| Compound | Space group | Case | Method | Calculated band gap [eV] |
|---|---|---|---|---|
| Ga$_2$GeS | I-42d | at 4 GPa | r²SCAN | 1.56 |
| FeGaGe | F-43m | - | rSCAN | 0.00 |
| Cs$_2$KInBr$_4$ (cesium potassium indium bromide) | P2/m | at 3 GPa | HISS | 3.68 |
| TiP (titanium phosphide) | P-6m2 | - | HSE | 0.00 |